DFT results

crystal  symmetry  functional  result
Ho6FeSb2  P-62m  r2SCAN+rVV10  real dielectric function ε_1(633 nm) 1.7; imaginary relative permittivity (2nk) at 633 nm 13
ordered SnSe₀.₅S₁.₅  R3̄m, rhombohedral  r2SCAN+rVV10  cell volume per atom 24.2 Å3/atom